{"compound": "TiMo6Se6S2", "space_group": "R-3", "method": "r2SCAN", "E_form [eV per atom]": -0.7}
{"compound": "Te2SO3", "space_group": "Pmn21", "method": "r2SCAN+rVV10", "E_form [eV per atom]": -0.7}
{"compound": "La4Tc3O12", "space_group": "R-3", "method": "HSE06", "E_form [eV per atom]": -2.7}
{"compound": "ScAg2Sn", "space_group": "P63/mmc", "method": "r2SCAN", "E_form [eV per atom]": -0.2}